First-principles data

* 4H-SiC (space group P63mc), As on Si's site next to Si on C's site, 4H polytype, charge 0, spin 1/2, on the hexagonal site of C and the quasi-cubic site of Si, about Cs symmetry, nucleus: Si with 3 Si at 2.16 to 2.18 Å and 1 As at 2.21 Å, part of the defect, 2.21 Å from the atom with the most spin: r2SCAN on HSE06 geometries (remark: this charge is never the stable one; rough, as it's sensitive to the k-mesh; the isotropic part lacks core polarization) ²⁹Si isotropic hf coupling (A_xx + A_yy + A_zz)/3 -21.1 MHz, anisotropic HF interaction constant b for ²⁹Si (defined by A∥ = a + 2b) -1.40 MHz
* Si2N2O (space group #36), Sc_Si, charge +1, spin 1, about C1 symmetry, nucleus: Si with 1 O at 1.59 Å and 3 N at 1.70 to 1.73 Å, 4.38 Å from the atom with the most spin: HSE06 (remark: the isotropic part lacks core polarization) ²⁹Si isotropic hf coupling (A_xx + A_yy + A_zz)/3 13.2 MHz, anisotropic HF interaction constant b for ²⁹Si (defined by A∥ = a + 2b) -0.18 MHz
* HfSiO4 (space group I41/amd), Al on Si's site next to Si on Hf's site, charge 0, spin 1/2, about C1 symmetry, nucleus: Si with 4 O at 1.57 to 1.64 Å, 2.77 Å from the atom with the most spin: PBEsol on HSE06 geometries (remark: a lower, rearranged state exists; the isotropic part lacks core polarization) ²⁹Si isotropic hf coupling (A_xx + A_yy + A_zz)/3 14.6 MHz, anisotropic HF interaction constant b for ²⁹Si (defined by A∥ = a + 2b) 0.69 MHz
* low quartz (SiO2), Hf_Si-Al_Si pair, charge 0, spin 1/2, about C1 symmetry, nucleus: Si with 4 O at 1.60 to 1.62 Å, 5.46 Å from the atom with the most spin: HSE06 (remark: HSE06, which gave the structure, may spread the hole too far; the isotropic part lacks core polarization) ²⁹Si isotropic hf coupling (A_xx + A_yy + A_zz)/3 0.76 MHz, anisotropic HF interaction constant b for ²⁹Si (defined by A∥ = a + 2b) -0.23 MHz
* diamond cubic Si (space group Fd-3m), Bi on Si's site next to Zn on Si's site, charge 0, spin 1/2, about Cs symmetry, nucleus: Si with 4 Si at 2.35 to 2.36 Å, 3.76 Å from the atom with the most spin: DD-PBE0 on HSE06 geometries (remark: probably depends on the cell's size; the isotropic part lacks core polarization) ²⁹Si isotropic hf coupling (A_xx + A_yy + A_zz)/3 -9.23 MHz, anisotropic HF interaction constant b for ²⁹Si (defined by A∥ = a + 2b) -4.30 MHz
* zinc-blende Si0.5Ge0.5, O_i-F_i pair, an ordered alloy, charge 0, spin 1/2, about Cs symmetry, nucleus: Si with 4 Ge at 2.38 to 2.40 Å, 2.38 Å from the atom with the most spin: HSE06 (remark: this charge is never the stable one; sensitive to the k-mesh; the isotropic part lacks core polarization) ²⁹Si isotropic hf coupling (A_xx + A_yy + A_zz)/3 -22.7 MHz, anisotropic HF interaction constant b for ²⁹Si (defined by A∥ = a + 2b) -5.68 MHz
* m-ZrO2, Si_Zr-Al_Zr pair, charge 0, spin 1/2, about C1 symmetry, nucleus: Si with 4 O at 1.64 to 1.66 Å, part of the defect, 2.89 Å from the atom with the most spin: r2SCAN on HSE06 geometries (remark: a lower, rearranged state exists; the isotropic part lacks core polarization) ²⁹Si isotropic hf coupling (A_xx + A_yy + A_zz)/3 19.8 MHz, anisotropic HF interaction constant b for ²⁹Si (defined by A∥ = a + 2b) -0.56 MHz
* beta-Si3N4 (space group #176), Ti_Si-Mg_Si pair, charge -1, spin 1/2, about C1 symmetry, nucleus: Si with 4 N at 1.72 to 1.74 Å, 1.74 Å from the atom with the most spin, the higher in isotropic coupling's size of 2 such: HSE06 (remark: the isotropic part lacks core polarization) ²⁹Si isotropic hf coupling (A_xx + A_yy + A_zz)/3 28.9 MHz, anisotropic HF interaction constant b for ²⁹Si (defined by A∥ = a + 2b) 0.25 MHz
* ZrSiO4 (space group #141), Vac_O-La_Zr pair, charge +2, spin 1/2, about C1 symmetry, nucleus: Si with 4 O at 1.60 to 1.65 Å, 1.65 Å from the atom with the most spin: r2SCAN on HSE06 geometries (remark: the defect's images may have set the spin's place; the isotropic part lacks core polarization) ²⁹Si isotropic hf coupling (A_xx + A_yy + A_zz)/3 24.7 MHz, anisotropic HF interaction constant b for ²⁹Si (defined by A∥ = a + 2b) -0.66 MHz
* diamond-cubic Ge (space group Fd-3m), S on Ge's site next to Si on Ge's site, at the measured lattice, charge +1, spin 1/2, about Cs symmetry, nucleus: Si with 1 S at 2.26 Å and 3 Ge at 2.39 to 2.43 Å, part of the defect, 4.2 Å from the atom with the most spin: r2SCAN on HSE06 geometries (remark: the isotropic part lacks core polarization) ²⁹Si isotropic hf coupling (A_xx + A_yy + A_zz)/3 -1.00 MHz, anisotropic HF interaction constant b for ²⁹Si (defined by A∥ = a + 2b) -1.26 MHz
* ordered Hf0.5Zr0.5O2 (space group #7), Si_Hf-C_O pair, polar orthorhombic phase, Hf and Zr in alternate (001) planes, charge +1, spin 1/2, on the O site with 2 Hf and 1 Zr at a mean 2.11 Å, about C1 symmetry, nucleus: Si with 3 O at 1.65 to 1.70 Å and 1 C at 1.85 Å, part of the defect, 1.85 Å from the atom with the most spin: r2SCAN on HSE06 geometries (remark: the isotropic part lacks core polarization) ²⁹Si isotropic hf coupling (A_xx + A_yy + A_zz)/3 44.7 MHz, anisotropic HF interaction constant b for ²⁹Si (defined by A∥ = a + 2b) -2.98 MHz